MgLaGa2 (P4/mmm) was studied in optPBE-vdW, where its elastic constant C33 equals 90.91 GPa, its elastic constant C44 equals 37.59 GPa, its Poisson's ratio (Hill average) equals 0.234, its longitudinal speed of sound in a polycrystal equals 4.173 km/s, its transverse speed of sound in a polycrystal equals 2.458 km/s and its elastic Debye temperature equals 281.7 K.